Calculated properties

ωB97X-D3(BJ) run on reaction of MoBr4 with Si2Cl6 to form Mo(SiCl3)Br3 and SiBrCl3 in the gas phase finished: Mo-Si distance (new bond, first product) = 2.43 angstrom, Mayer bond order of the new Mo-Si bond in the first product = 1.02, Mo Hirshfeld charge (first product) = 0.41 e, r(Si–Br) for the bond formed in the second product = 2.18 angstrom, BO_Mayer(Si–Br) of the new bond in product 2 = 1.25, Hirshfeld atomic charge of Si in the second reaction product = 0.32 e